1. AgAlO2 (P63/mmc), +1.2% biaxial strain in the (11-20) plane: MS0 computed E_g^dir 2.837 eV
2. AlGa2N3 (Cmc21), -3% uniaxial strain along [001]: GLLB-SC harmonic mean of the directional hole effective masses 0.607 m₀